Relaxed structures from a DFT study of an ordered monolayer of the amine C10H6F17N (R-NH2 → RNH2*, R = 1H,1H,2H,2H-perfluorodecyl) on bare CoSi2(111), ending in a Si-Co-Si trilayer

They can include metastable forms, forms that only their symmetry keeps from distorting, and reference structures, such as a clean host or a free molecule. Many lattices were held, and may come from another functional. Learned potentials proposed many of the starting structures, and made any amorphous part.

A slab (20 C, 15 Co, 34 F, 12 H, 2 N and 30 Si atoms), relaxed in rev-vdW-DF2 with the first 15 atoms held:
113
Lattice="-9.3821 3.2501 0 0 -6.5001 0 0 0 42" pbc="T T F"
Si -5.629 -3.25 1
Si -1.876 -3.25 1
Si -7.506 0 1
Si -3.753 0 1
Si 0 0 1
Co -3.753 -4.333 1.766
Co 0 -4.333 1.766
Co -5.629 -1.083 1.766
Co -1.877 -1.083 1.766
Co -7.506 2.167 1.766
Si -1.877 -5.417 2.532
Si -7.506 -2.167 2.532
Si -3.753 -2.167 2.532
Si 0 -2.167 2.532
Si -5.629 1.083 2.532
Si -3.745 -4.339 4.044
Si -7.5 2.15 4.049
Si -9.379 -1.099 4.053
Si -5.613 -1.092 4.061
Si -1.877 -1.085 4.061
Co -1.881 -5.415 4.887
Co -7.488 -2.178 4.878
Co -3.741 -2.171 4.874
Co -0.009 -2.175 4.879
Co -5.616 1.079 4.874
Si -7.498 0 5.648
Si -5.614 -3.249 5.694
Si -1.877 -3.247 5.722
Si -3.75 -0.005 5.71
Si -0.005 0.002 5.655
Si -1.887 -5.417 7.219
Si -7.469 -2.17 7.2
Si -3.741 -2.191 7.187
Si -0.011 -2.162 7.202
Si -5.604 1.087 7.198
Co -9.364 -3.249 7.94
Co -7.502 0.009 7.931
Co -5.593 -3.253 8.011
Co -3.755 -0.033 8.029
Co -1.884 -3.241 8.056
Si -9.365 -1.075 8.646
Si -5.642 -1.081 8.698
Si -1.884 -1.08 8.731
Si -7.485 2.174 8.68
Si -3.75 -4.369 8.774
H -0.791 0.192 10.472
H -6.946 -1.742 10.71
N -6.152 -1.083 10.671
N -1.386 -0.633 10.675
H -9.377 1.06 10.657
H -6.524 -0.138 10.852
H -4.665 -2.428 11.249
H -2.207 -0.304 11.2
H -2.195 -3.111 11.362
C -0.6 -1.653 11.409
H -4.271 -0.7 11.433
C -5.059 -1.455 11.593
F -9.335 -1.116 11.891
C -1.541 -2.627 12.113
H -9.301 2.079 12.124
C -0.742 -3.698 12.813
F -7.316 -2.932 12.78
F -2.748 -5.015 12.861
H -2.164 -2.115 12.869
C -5.435 -1.478 13.079
F -5.355 -3.851 13.25
H -6.063 -0.611 13.343
F -0.86 -5.985 13.477
C -1.566 -4.82 13.547
C -6.149 -2.749 13.504
H -4.519 -1.41 13.69
F -9.245 0.104 13.731
C -6.512 -2.737 15.025
F -8.567 2.574 14.981
C -1.894 -4.565 15.054
F -2.51 -3.345 15.156
F -4.075 0.988 15.158
F -6.712 1.389 15.232
F -7.23 -1.594 15.256
F -2.362 -0.401 15.353
C -7.341 -3.949 15.577
F -5.331 -2.658 15.72
C -2.831 0.84 15.694
F -0.726 -4.532 15.751
F -0.319 -1.742 17.082
C -7.556 2.569 17.137
F -5.108 -0.106 17.316
F -7.911 0.218 17.327
C -2.941 0.909 17.261
F -8.124 -2.738 17.474
F -3.421 -4.356 17.587
F -3.342 -1.418 17.606
F -6.339 -4.029 17.744
C -8.475 1.409 17.677
F -1.699 -5.747 17.798
C -3.873 -0.191 17.889
F -1.455 -2.881 19.197
C -8.69 1.422 19.235
F -9.056 -0.938 19.422
C -4.048 -0.082 19.443
F -6.083 -1.38 19.479
F -9.265 2.609 19.586
F -4.678 1.09 19.735
C -0.219 -2.987 19.768
F -7.476 1.321 19.851
F -4.218 -2.417 20.004
F -2.824 -0.086 20.045
C -4.882 -1.244 20.086
C -0.428 -3.011 21.319
F -5.086 -0.95 21.387
F -1.272 -4.027 21.609
F -0.973 -1.856 21.757
F -8.642 0.03 21.961

A slab (20 C, 15 Co, 34 F, 12 H, 2 N and 30 Si atoms), relaxed in rev-vdW-DF2 with the first 15 atoms held:
113
Lattice="-9.3821 3.2501 0 0 -6.5001 0 0 0 42" pbc="T T F"
Si -5.629 -3.25 1
Si -1.876 -3.25 1
Si -7.506 0 1
Si -3.753 0 1
Si 0 0 1
Co -3.753 -4.333 1.766
Co 0 -4.333 1.766
Co -5.629 -1.083 1.766
Co -1.877 -1.083 1.766
Co -7.506 2.167 1.766
Si -1.877 -5.417 2.532
Si -7.506 -2.167 2.532
Si -3.753 -2.167 2.532
Si 0 -2.167 2.532
Si -5.629 1.083 2.532
Si -3.747 -4.348 4.049
Si -9.372 -1.092 4.046
Si -5.625 -1.101 4.051
Si -1.865 -1.089 4.062
Si -7.508 2.157 4.062
Co -1.865 -5.414 4.88
Co -7.505 -2.175 4.88
Co -3.738 -2.178 4.882
Co -9.38 1.077 4.875
Co -5.637 1.075 4.876
Si -3.744 0 5.647
Si -5.632 -3.252 5.669
Si -1.869 -3.246 5.713
Si -7.509 -0.003 5.7
Si -9.381 3.245 5.701
Si -1.856 -5.406 7.208
Si -7.513 -2.178 7.209
Si -3.725 -2.172 7.207
Si -9.37 1.056 7.189
Si -5.642 1.081 7.197
Co -3.754 0.012 7.927
Co -5.616 -3.262 7.961
Co -1.846 -3.241 8.04
Co -7.515 -0.009 8.021
Co -9.379 3.216 8.015
Si -3.738 -4.326 8.7
Si -5.624 -1.084 8.651
Si -1.883 -1.064 8.706
Si -7.508 2.148 8.709
Si -0.002 -4.369 8.764
H -3.422 -1.405 10.572
H -5.658 0.996 10.616
H -6.757 -3.139 10.673
N -2.484 -0.975 10.654
N -7.199 2.428 10.697
H -2.644 0.018 10.879
H -1.043 -2.425 11.085
H -8.107 2.532 11.171
H -7.741 -0.17 11.368
C -6.302 1.456 11.387
C -1.625 -1.67 11.645
F -5.602 -1.45 11.989
H -5.663 -4.506 12.101
H -0.938 -0.927 12.081
C -7.135 0.395 12.104
H -3.184 -3.041 12.253
C -2.46 -2.359 12.73
H -7.811 0.871 12.834
F -0.82 -4.066 12.888
C -6.259 -0.585 12.86
F -7.889 -2.278 13.142
H -3.016 -1.629 13.341
C -1.566 -3.174 13.642
F -5.265 0.075 13.556
C -7.054 -1.466 13.877
F -3.204 -4.82 14.042
F -5.447 -3.198 14.055
F -0.674 -2.339 14.29
F -7.807 -0.63 14.649
C -2.34 -3.995 14.72
C -6.208 -2.367 14.836
F -0.768 -5.759 14.939
F -7.831 2.406 15.1
F -3.06 -3.103 15.468
F -5.392 -1.559 15.566
C -1.491 -4.877 15.696
C -7.041 -3.253 15.833
F -5.435 1.522 16.045
F -3.143 -0.054 16.054
F -0.649 -4.05 16.377
F -7.819 -2.424 16.584
C -2.317 0.788 16.743
C -6.176 -4.124 16.81
F -0.718 -0.956 16.988
F -7.827 0.686 17.16
F -3.058 -4.844 17.49
F -5.352 -3.294 17.51
C -1.454 -0.078 17.731
C -6.995 1.521 17.846
F -5.37 -0.205 18.035
F -3.124 -1.743 18.11
F -0.625 -5.741 18.417
F -7.73 2.367 18.624
C -2.278 -0.908 18.782
C -6.114 0.649 18.797
F -0.7 -2.687 19.019
F -7.703 -1.112 19.215
F -3 -0.041 19.549
F -5.292 1.469 19.51
C -1.421 -1.786 19.752
C -6.88 -0.238 19.833
F -3.069 -3.489 20.174
F -0.572 -0.986 20.455
F -5.959 -0.939 20.535
F -7.595 0.517 20.692
C -2.245 -2.617 20.794
F -1.371 -3.315 21.553
F -2.975 -1.816 21.597

A slab (20 C, 15 Co, 34 F, 12 H, 2 N and 30 Si atoms), relaxed in rev-vdW-DF2 with the first 15 atoms held:
113
Lattice="-9.3821 3.2501 0 0 -6.5001 0 0 0 42" pbc="T T F"
Si -5.629 -3.25 1
Si -1.876 -3.25 1
Si -7.506 0 1
Si -3.753 0 1
Si 0 0 1
Co -3.753 -4.333 1.766
Co 0 -4.333 1.766
Co -5.629 -1.083 1.766
Co -1.877 -1.083 1.766
Co -7.506 2.167 1.766
Si -1.877 -5.417 2.532
Si -7.506 -2.167 2.532
Si -3.753 -2.167 2.532
Si 0 -2.167 2.532
Si -5.629 1.083 2.532
Si -9.38 -1.099 4.048
Si -5.622 -1.101 4.048
Si -3.745 -4.343 4.05
Si -1.873 -1.084 4.061
Si -7.501 2.146 4.062
Co -1.874 -5.416 4.889
Co -7.503 -2.187 4.865
Co -3.74 -2.168 4.887
Co -0.005 -2.175 4.866
Co -5.623 1.07 4.881
Si -5.626 -3.257 5.669
Si -1.877 -3.248 5.719
Si -7.507 -0.006 5.66
Si -3.74 -0.001 5.701
Si 0 -0.008 5.694
Si -1.863 -5.418 7.219
Si -7.498 -2.183 7.185
Si -3.731 -2.167 7.216
Si -9.374 1.053 7.182
Si -5.627 1.071 7.204
Co -5.614 -3.256 7.96
Co -1.856 -3.239 8.043
Co -7.51 -0.022 7.955
Co -3.749 -0.007 8.007
Co -9.366 3.211 8.006
Si -3.749 -4.334 8.707
Si -9.374 -1.121 8.711
Si -5.64 -1.095 8.709
Si -7.486 2.158 8.668
Si -1.854 -1.076 8.756
H -6.221 1.3 10.557
N -7.05 1.915 10.63
H -2.883 0.041 10.733
H -8.858 0.851 10.72
H -3.777 -2.179 10.761
N -2.246 -0.772 10.787
H -6.723 -3.691 11.022
H -2.199 -2.8 11.271
H -1.386 -0.486 11.275
C -2.894 -1.954 11.386
C -8.14 1.298 11.434
H -7.046 -0.535 11.798
H -8.64 2.102 11.994
F -0.08 -4.521 12.157
C -7.613 0.217 12.381
F -4.971 -3.494 12.774
C -3.303 -1.771 12.85
H -4.104 -1.018 12.958
C -8.766 -0.495 13.064
H -6.95 0.65 13.147
F -2.877 -4.088 13.201
C -3.802 -3.088 13.416
H -2.449 -1.445 13.466
F -0.281 -2.815 13.57
F -7.53 -2.41 13.732
F -0.89 -6.045 14.215
C -8.328 -1.412 14.249
C -4.108 -3.028 14.944
C -0.087 -5.341 15.076
F -5.048 -2.05 15.137
F -7.582 -0.643 15.1
F -3.891 1.084 15.178
F -5.925 1.956 15.163
C -4.642 -4.355 15.598
F -2.96 -2.645 15.584
F -8.722 2.202 15.592
F -0.828 -4.359 15.657
C -8.974 -3.1 16.193
F -1.857 -0.296 16.741
F -7.819 -2.64 16.754
C -4.617 -4.334 17.172
C -0.652 -0.041 17.337
F -4.765 -0.196 17.42
F -6.658 0.957 17.466
F -3.311 -4.349 17.568
F -5.193 -3.171 17.592
F -0.251 -2.372 17.712
C -5.351 0.956 17.857
F -0.722 -5.371 18.03
C -0.351 -1.181 18.371
F -2.625 -1.665 18.91
F -8.541 2.358 18.974
C -5.31 0.985 19.429
C -1.434 -1.335 19.494
F -7.297 -0.324 19.719
F -5.351 -1.388 19.751
F -4.008 1.024 19.836
F -5.935 -4.379 19.856
F -0.974 -3.642 20.029
C -5.994 -0.244 20.122
F -1.567 -0.152 20.158
C -1.137 -2.422 20.581
F -0.033 -2.103 21.288
F -2.196 -2.468 21.423
C -5.985 -0.207 21.687
F -6.629 -1.309 22.137
F -4.719 -0.222 22.158
F -6.618 0.887 22.159

A slab (10 C, 9 Co, 17 F, 6 H, 1 N and 18 Si atoms), relaxed in rev-vdW-DF2 with the first 9 atoms held:
61
Lattice="-5.6293 3.2501 0 0 -6.5001 0 0 0 42" pbc="T T F"
Si -1.876 -3.25 1
Si -3.753 0 1
Si 0 0 1
Co 0 -4.333 1.766
Co -1.877 -1.083 1.766
Co -3.753 2.167 1.766
Si -3.753 -2.167 2.532
Si 0 -2.167 2.532
Si -1.877 1.083 2.532
Si -1.897 -1.089 4.049
Si -3.776 2.152 4.05
Si -0.015 -4.345 4.061
Co -3.763 -2.181 4.881
Co -0.024 -2.178 4.879
Co -1.885 1.086 4.877
Si -1.877 -3.257 5.712
Si -3.765 -0.007 5.654
Si -0.005 0.001 5.678
Si -3.763 -2.186 7.21
Si -0.026 -2.176 7.205
Si -1.901 1.073 7.192
Co -3.771 -0.009 7.939
Co -1.884 -3.274 8.042
Co -0.025 -0.004 7.981
Si -0.006 -4.353 8.697
Si -1.885 -1.085 8.692
Si -3.776 2.146 8.686
H -4.084 -1.319 10.541
N -5.093 -1.095 10.627
H -5.126 -0.114 10.947
H -0.163 -6.253 11.108
H -2.164 -4.733 11.053
C -0.116 -5.265 11.597
C -1.517 -4.763 11.95
H -1.468 -3.742 12.365
F -2.421 -0.417 12.435
H -5.119 -2.086 12.5
F -4.433 1.367 12.622
C -2.142 0.828 12.984
C -3.469 1.374 13.609
F -3.264 -3.826 13.982
F -1.259 0.608 14.025
F -0.7 -2.307 14.46
F -4.142 -0.735 14.494
C -4.003 0.579 14.856
C -5.376 1.082 15.433
F -5.245 2.401 15.749
F -3.073 0.673 15.846
F -0.431 -4.253 16.358
F -2.555 -2.445 16.396
C -0.238 -2.949 16.712
C -1.569 -2.396 17.342
F -1.373 -1.096 17.709
F -4.896 0.366 17.668
F -2.247 -4.496 18.28
F -4.427 -2.792 18.323
C -2.065 -3.183 18.604
C -3.415 -2.668 19.211
F -1.122 -3.094 19.585
F -3.318 -1.376 19.587
F -3.702 -3.419 20.297

A slab (10 C, 9 Co, 17 F, 6 H, 1 N and 18 Si atoms), relaxed in rev-vdW-DF2 with the first 9 atoms held:
61
Lattice="-5.6293 3.2501 0 0 -6.5001 0 0 0 42" pbc="T T F"
Si -1.876 -3.25 1
Si -3.753 0 1
Si 0 0 1
Co 0 -4.333 1.766
Co -1.877 -1.083 1.766
Co -3.753 2.167 1.766
Si -3.753 -2.167 2.532
Si 0 -2.167 2.532
Si -1.877 1.083 2.532
Si -1.898 -1.094 4.049
Si -0.019 -4.34 4.062
Si -3.77 2.157 4.05
Co -3.773 -2.173 4.878
Co -0.014 -2.17 4.879
Co -1.884 1.076 4.879
Si -1.879 -3.254 5.674
Si -3.766 -0.004 5.679
Si -0.007 0.005 5.701
Si -3.771 -2.179 7.202
Si -0.023 -2.164 7.206
Si -1.904 1.069 7.2
Co -1.894 -3.266 7.972
Co -3.775 -0.009 7.978
Co -0.028 0.005 8.018
Si -0.008 -4.331 8.682
Si -1.903 -1.094 8.704
Si -3.776 2.163 8.693
N -5.613 -0.855 10.686
H -1.974 -4.723 10.769
H -0.097 -3.085 10.799
H -4.669 -1.107 11.016
H -0.787 -5.943 11.266
C -1.054 -4.879 11.361
F -2.802 -2.807 12.13
C -1.3 -4.542 12.829
F -0.835 -2.193 12.959
C -1.844 -3.143 13.066
H -2.047 -5.258 13.212
H -0.394 -4.659 13.444
F -3.511 -0.9 13.953
F -3.66 -3.749 14.44
C -2.505 -3.009 14.473
C -2.85 -1.562 14.962
F -1.683 -0.903 15.214
F -1.66 -3.571 15.393
F -4.989 -2.027 15.896
F -4.582 0.665 15.927
C -3.763 -1.534 16.246
C -3.976 -0.11 16.874
F -3.207 -2.351 17.187
F -2.763 0.434 17.181
F -0.256 -1.231 17.761
F -0.394 -4.013 17.943
C -4.852 -0.104 18.183
C -5.197 1.328 18.719
F -4.036 1.99 18.994
F -4.163 -0.768 19.156
F -1.644 -2.48 19.797
C -0.446 -1.893 20.014
F -0.654 -0.6 20.353
F -5.458 0.734 21.038

A slab (10 C, 9 Co, 17 F, 6 H, 1 N and 18 Si atoms), relaxed in rev-vdW-DF2 with the first 9 atoms held:
61
Lattice="-5.6293 3.2501 0 0 -6.5001 0 0 0 42" pbc="T T F"
Si -1.876 -3.25 1
Si -3.753 0 1
Si 0 0 1
Co 0 -4.333 1.766
Co -1.877 -1.083 1.766
Co -3.753 2.167 1.766
Si -3.753 -2.167 2.532
Si 0 -2.167 2.532
Si -1.877 1.083 2.532
Si -0.021 -4.348 4.05
Si -1.894 -1.096 4.061
Si -3.773 2.156 4.05
Co -3.763 -2.17 4.879
Co -0.014 -2.179 4.879
Co -1.895 1.07 4.878
Si -1.884 -3.252 5.677
Si -3.756 -0.008 5.697
Si -0.013 -0.009 5.668
Si -3.783 -2.184 7.198
Si -0.015 -2.188 7.207
Si -1.903 1.074 7.203
Co -1.904 -3.262 7.979
Co -3.771 -0.023 8.014
Co -0.022 -0.015 7.963
Si -0.021 -4.355 8.7
Si -1.891 -1.096 8.658
Si -3.773 2.154 8.703
N -1.605 -1.11 10.635
H -0.785 -1.728 10.744
H -1.309 -0.152 10.882
H -3.14 -2.495 10.969
H -3.548 -0.808 11.334
C -2.762 -1.571 11.443
F -0.807 -3.437 12.281
C -2.428 -1.785 12.921
F -2.745 -4.147 13.093
C -1.802 -3.139 13.2
H -1.75 -0.996 13.289
H -3.345 -1.728 13.526
F -0.099 -5.303 14.163
C -1.16 -3.207 14.619
F -0.04 -2.413 14.59
C -0.759 -4.621 15.156
F -1.898 -5.308 15.457
F -2.048 -2.665 15.511
F -4.212 -0.908 15.977
F -4.86 -3.604 16.271
C -5.442 -1.31 16.417
C -5.289 -2.673 17.177
F -0.29 -3.631 17.296
F -0.879 0.197 17.65
F -3.212 1.775 17.973
F -3.137 -2.01 18.055
C -4.296 -2.641 18.401
C -3.927 -4.068 18.933
F -5.074 1.736 19.183
F -4.892 -1.932 19.405
F -1.908 -3.413 20.058
C -3.062 -4.094 20.236
F -2.764 1.116 20.516
F -3.733 -3.567 21.279

A slab (20 C, 21 Co, 34 F, 12 H, 2 N and 42 Si atoms), relaxed in rev-vdW-DF2 with the first 21 atoms held:
131
Lattice="-13.135 -3.2501 0 0 -6.5001 0 0 0 42" pbc="T T F"
Si -11.258 -6.5 1
Si -7.506 -6.5 1
Si -3.753 -6.5 1
Si -9.382 -3.25 1
Si -5.629 -3.25 1
Si -1.876 -3.25 1
Si 0 0 1
Co -9.382 -7.583 1.766
Co -5.629 -7.583 1.766
Co -11.259 -4.333 1.766
Co -7.506 -4.333 1.766
Co -3.753 -4.333 1.766
Co 0 -4.333 1.766
Co -1.877 -1.083 1.766
Si -11.259 -8.667 2.532
Si -9.382 -5.417 2.532
Si -5.629 -5.417 2.532
Si -1.877 -5.417 2.532
Si -7.506 -2.167 2.532
Si -3.753 -2.167 2.532
Si 0 -2.167 2.532
Si -11.257 -4.342 4.046
Si -7.501 -4.34 4.049
Si -3.746 -4.347 4.049
Si -1.871 -1.092 4.049
Si -13.121 -7.599 4.059
Si -9.376 -7.575 4.051
Si -5.628 -7.604 4.064
Co -11.243 -8.677 4.886
Co -9.38 -5.401 4.881
Co -5.626 -5.436 4.869
Co -1.866 -5.418 4.879
Co -7.513 -2.176 4.89
Co -3.744 -2.18 4.881
Co -0.001 -2.187 4.873
Si -11.252 -6.507 5.671
Si -7.507 -6.505 5.677
Si -3.752 -6.513 5.67
Si -13.127 -3.256 5.656
Si -9.379 -3.255 5.738
Si -5.628 -3.255 5.661
Si -1.866 -3.264 5.707
Si -11.24 -8.681 7.215
Si -13.125 -5.435 7.192
Si -9.372 -5.41 7.197
Si -5.614 -5.426 7.192
Si -1.868 -5.437 7.203
Si -7.514 -2.178 7.216
Si -3.724 -2.19 7.211
Co -13.122 -3.276 7.947
Co -11.248 -6.508 7.965
Co -7.492 -6.505 7.979
Co -3.745 -6.521 7.968
Co -5.618 -3.258 7.954
Co -1.844 -3.282 8.034
Co -9.377 -3.256 8.078
Si -13.107 -7.618 8.679
Si -9.37 -7.571 8.703
Si -5.634 -7.594 8.664
Si -11.259 -4.367 8.71
Si -3.752 -4.36 8.686
Si -7.485 -4.349 8.677
Si -1.861 -1.097 8.68
H -11.677 -8.05 10.595
N -12.703 -7.928 10.629
N -5.456 -7.729 10.65
H -5.428 -5.628 10.791
H -4.478 -1.539 10.757
H -13.106 -8.84 10.892
H -7.806 -6.396 10.99
H -12.994 -5.887 11.028
H -6.048 -2.009 10.976
H -2.052 -3.943 11.193
C -5.69 -6.479 11.443
C -13.079 -6.841 11.577
C -7.15 -6.409 11.882
F -7.115 -4.021 11.982
F -9.695 -4.857 12.056
C -1.374 -3.829 12.061
F -2.095 -1.56 12.084
H -5.018 -6.473 12.314
H -12.376 -6.825 12.424
H -7.416 -7.283 12.499
C -7.421 -5.168 12.699
H -1.422 -4.747 12.672
F -4.198 -3.111 12.763
C -1.866 -2.665 12.891
C -8.91 -5.058 13.161
F -11.228 -2.876 13.411
F -9.261 -6.26 13.727
C -3.18 -2.96 13.679
F -6.624 -5.136 13.834
F -8.654 -2.759 13.778
F -0.915 -2.282 13.819
F -3.545 -7.141 14.099
C -9.22 -3.93 14.2
F -3.026 -4.147 14.338
F -5.944 -1.788 14.344
F -11.425 -4.856 14.398
C -10.757 -3.669 14.427
C -3.593 -1.862 14.721
F -12.491 -7.633 15.244
F -0.266 -6.402 15.298
C -5.028 -2.048 15.329
F -8.663 -4.281 15.396
F -5.171 -3.342 15.73
F -2.693 -1.866 15.744
C -11.058 -2.965 15.795
C -12.492 -8.831 15.903
F -10.142 -8.468 15.978
F -7.545 -6.998 15.972
F -4.905 -6.342 16.25
C -5.312 -7.608 16.56
F -2.041 -4.732 16.821
F -10.921 -3.89 16.788
C -6.823 -7.558 16.985
F -7.25 -2.342 17.181
F -0.623 -3.103 17.268
C -12.938 -8.607 17.391
C -0.989 -4.362 17.588
F -4.577 -1.564 17.614
F -9.385 -6.136 17.741
F -0.185 -0.056 17.914
F -11.879 -8.121 18.105
F -6.701 -5.444 18.085
C -7.111 -6.732 18.284
C -8.618 -6.685 18.708
F -1.368 -4.385 18.883
F -9.077 -7.925 18.986
F -6.42 -7.264 19.332
F -8.722 -5.925 19.821

A slab (20 C, 21 Co, 34 F, 12 H, 2 N and 42 Si atoms), relaxed in rev-vdW-DF2 with the first 21 atoms held:
131
Lattice="-13.135 -3.2501 0 0 -6.5001 0 0 0 42" pbc="T T F"
Si -11.258 -6.5 1
Si -7.506 -6.5 1
Si -3.753 -6.5 1
Si -9.382 -3.25 1
Si -5.629 -3.25 1
Si -1.876 -3.25 1
Si 0 0 1
Co -9.382 -7.583 1.766
Co -5.629 -7.583 1.766
Co -11.259 -4.333 1.766
Co -7.506 -4.333 1.766
Co -3.753 -4.333 1.766
Co 0 -4.333 1.766
Co -1.877 -1.083 1.766
Si -11.259 -8.667 2.532
Si -9.382 -5.417 2.532
Si -5.629 -5.417 2.532
Si -1.877 -5.417 2.532
Si -7.506 -2.167 2.532
Si -3.753 -2.167 2.532
Si 0 -2.167 2.532
Si -11.264 -4.341 4.047
Si -7.488 -4.34 4.049
Si -3.74 -4.336 4.045
Si -1.877 -1.093 4.045
Si -9.377 -7.582 4.055
Si -5.62 -7.597 4.062
Si -0.001 -4.355 4.062
Co -11.252 -8.68 4.888
Co -9.378 -5.396 4.877
Co -5.608 -5.425 4.876
Co -1.881 -5.431 4.884
Co -7.502 -2.179 4.89
Co -3.745 -2.173 4.882
Co -0.009 -2.186 4.87
Si -11.258 -6.503 5.646
Si -7.497 -6.5 5.638
Si -3.755 -6.519 5.72
Si -5.62 -3.25 5.694
Si -1.874 -3.269 5.705
Si -9.377 -3.245 5.731
Si -0.001 -0.007 5.673
Si -11.252 -8.68 7.215
Si -1.894 -5.454 7.209
Si -9.374 -5.39 7.19
Si -5.598 -5.417 7.203
Si -7.493 -2.169 7.219
Si -3.718 -2.195 7.204
Si -0.004 -2.182 7.191
Co -11.249 -6.493 7.929
Co -7.488 -6.486 7.917
Co -3.76 -6.54 8.047
Co -1.852 -3.293 8.024
Co -5.605 -3.248 8.004
Co -0.003 -0.025 7.972
Co -9.376 -3.244 8.072
Si -13.113 -7.608 8.661
Si -5.641 -7.595 8.72
Si -9.369 -7.548 8.656
Si -11.261 -4.358 8.708
Si -3.751 -4.359 8.723
Si -7.489 -4.343 8.673
Si -1.866 -1.12 8.712
H -11.58 -7.766 10.537
N -12.613 -7.786 10.609
H -7.196 -7.655 10.615
N -6.166 -7.592 10.693
H -5.861 -5.518 10.781
H -12.884 -8.731 10.919
H -13.102 -5.774 10.951
H -2.036 -3.981 11.107
H -5.823 -1.962 11.126
C -13.102 -6.72 11.522
C -5.749 -6.386 11.455
F -8.603 -5.905 11.637
H -4.674 -6.494 11.659
C -1.376 -3.837 11.986
F -7.444 -4.063 12.125
F -2.349 -1.66 12.08
H -12.419 -6.617 12.38
C -7.774 -5.332 12.579
H -1.349 -4.774 12.567
F -10.455 -4.187 12.721
C -6.518 -6.161 12.769
F -4.252 -3.44 12.769
C -1.974 -2.747 12.845
H -6.801 -7.117 13.238
H -5.875 -5.625 13.484
C -3.224 -3.214 13.658
F -9.112 -2.818 13.846
F -1.048 -2.275 13.763
C -8.605 -5.154 13.888
C -9.715 -4.047 13.859
F -12.038 -8.886 14.115
F -9.207 -6.353 14.175
F -3.862 -0.981 14.176
F -2.927 -4.404 14.268
F -6.088 -2.477 14.491
C -3.726 -2.215 14.757
F -11.561 -5.135 14.92
F -7.732 -4.858 14.903
C -10.686 -4.101 15.097
C -11.516 -9.286 15.319
C -5.092 -2.601 15.425
F -0.596 -0.339 15.703
F -10.684 -8.311 15.779
F -5.031 -3.903 15.825
F -2.797 -2.14 15.752
F -0.288 -3.983 15.896
F -7.737 -7.697 16.181
F -9.951 -4.329 16.223
C -12.702 -9.462 16.341
F -5.215 -6.9 16.353
C -5.46 -1.707 16.667
F -2.469 -5.331 16.901
C -0.1 -4.862 16.926
F -7.299 -3.157 17.129
C -6.96 -1.836 17.106
F -12.285 -3.745 17.379
C -1.45 -4.972 17.711
F -4.667 -2.069 17.715
F -12.312 -7.597 17.788
F -9.281 -6.5 18.042
F -1.733 -3.762 18.244
F -9.482 -8.634 18.55
C -7.263 -7.725 18.516
F -6.637 -6.517 18.634
F -1.344 -5.878 18.708
C -8.786 -7.5 18.801
F -6.785 -2.069 19.472
F -8.942 -7.171 20.101

A slab (20 C, 21 Co, 34 F, 12 H, 2 N and 42 Si atoms), relaxed in rev-vdW-DF2 with the first 21 atoms held:
131
Lattice="-13.135 -3.2501 0 0 -6.5001 0 0 0 42" pbc="T T F"
Si -11.258 -6.5 1
Si -7.506 -6.5 1
Si -3.753 -6.5 1
Si -9.382 -3.25 1
Si -5.629 -3.25 1
Si -1.876 -3.25 1
Si 0 0 1
Co -9.382 -7.583 1.766
Co -5.629 -7.583 1.766
Co -11.259 -4.333 1.766
Co -7.506 -4.333 1.766
Co -3.753 -4.333 1.766
Co 0 -4.333 1.766
Co -1.877 -1.083 1.766
Si -11.259 -8.667 2.532
Si -9.382 -5.417 2.532
Si -5.629 -5.417 2.532
Si -1.877 -5.417 2.532
Si -7.506 -2.167 2.532
Si -3.753 -2.167 2.532
Si 0 -2.167 2.532
Si -9.38 -7.593 4.046
Si -5.618 -7.586 4.046
Si -0.003 -4.348 4.049
Si -1.869 -1.093 4.048
Si -11.247 -4.351 4.059
Si -7.492 -4.329 4.053
Si -3.75 -4.344 4.064
Co -11.262 -8.687 4.868
Co -13.126 -5.425 4.878
Co -9.366 -5.427 4.881
Co -5.624 -5.428 4.891
Co -1.878 -5.433 4.887
Co -3.746 -2.168 4.884
Co -7.498 -2.149 4.874
Si -11.247 -6.507 5.653
Si -7.495 -6.502 5.729
Si -3.75 -6.498 5.723
Si -13.13 -3.264 5.697
Si -9.373 -3.254 5.651
Si -5.622 -3.251 5.667
Si -1.88 -3.263 5.67
Si -11.249 -8.683 7.187
Si -13.122 -5.437 7.204
Si -9.362 -5.432 7.206
Si -5.63 -5.431 7.213
Si -1.851 -5.44 7.213
Si -3.733 -2.16 7.217
Si -7.489 -2.149 7.187
Co -11.241 -6.526 7.945
Co -9.367 -3.252 7.937
Co -13.103 -3.284 8.016
Co -5.614 -3.252 7.959
Co -1.859 -3.273 7.961
Co -7.497 -6.503 8.067
Co -3.742 -6.485 8.053
Si -13.114 -7.603 8.682
Si -9.371 -7.615 8.703
Si -5.621 -7.603 8.712
Si -11.228 -4.361 8.657
Si -7.491 -4.31 8.66
Si -3.761 -4.317 8.714
Si -1.863 -1.103 8.699
H -9.794 -4.711 10.578
N -10.823 -4.619 10.593
H -3.092 -2.93 10.593
N -3.558 -3.851 10.674
H -5.622 -5.631 10.876
H -11.202 -5.534 10.875
H -11.092 -9.073 10.98
H -5.482 -3.116 11.018
H -2.849 -4.49 11.065
H -0.204 -0.526 11.071
C -11.227 -3.524 11.524
C -4.755 -3.748 11.556
C -5.344 -5.132 11.822
F -7.61 -4.411 11.978
C -12.687 -3.652 11.956
F -7.425 -7.197 12.157
F -12.719 -6.03 12.286
H -4.611 -5.773 12.344
H -10.556 -3.524 12.395
H -12.987 -9.218 12.463
H -4.473 -3.252 12.497
F -2.131 -1.48 12.561
C -6.586 -5.021 12.682
C -12.908 -4.795 12.92
C -7.098 -6.395 13.218
F -1.853 -3.888 13.481
F -9.828 -8.1 13.589
F -9.325 -5.609 13.581
C -1.191 -1.592 13.559
F -6.349 -4.226 13.789
F -6.055 -6.974 13.901
F -11.998 -4.743 13.953
C -8.33 -6.333 14.179
C -1.494 -2.902 14.374
F -1.322 -0.505 14.381
C -8.929 -7.74 14.561
F -7.939 -2.172 14.602
F -3.691 -2.1 14.834
F -3.952 -4.713 15.046
F -0.37 -3.301 15.024
F -7.958 -5.696 15.325
C -2.644 -2.751 15.426
F -11.773 -8.757 15.482
F -10.004 -3.59 15.653
C -9.665 -7.739 15.946
F -10.421 -6.608 16.037
C -3.152 -4.128 15.987
C -10.606 -8.976 16.162
F -2.076 -4.934 16.206
F -2.18 -2.001 16.465
F -8.72 -7.735 16.932
F -5.921 -5.274 16.915
F -12.151 -4.746 17.106
F -4.803 -2.937 17.238
C -3.952 -4.002 17.33
F -4.06 -6.397 17.365
F -0.2 -6.219 17.628
C -4.79 -5.282 17.671
C -10.943 -2.747 17.669
C -12.202 -3.65 17.897
F -9.876 -3.365 18.248
F -11.17 -8.059 18.303
F -3.065 -3.772 18.341
C -5.22 -5.397 19.169
F -12.233 -4.044 19.187
F -6.116 -6.402 19.286
F -5.796 -4.244 19.579
F -4.161 -5.671 19.957
